cubic PbTiO3 in Pm-3m, started as Pm-3m
functional: PBE0
remark: doubtful: it includes the strain energy of another functional's geometry
total energy with respect to the P4mm structure: 31.96 meV per atom

cubic perovskite strontium titanate
functional: MACE-MPA-0 (machine-learned potential)
total energy with respect to the P4mm structure: 1.30 meV per atom

cubic barium titanate in Pm-3m
functional: GGA-PBEsol
total energy with respect to the P4mm structure: 4.16 meV per atom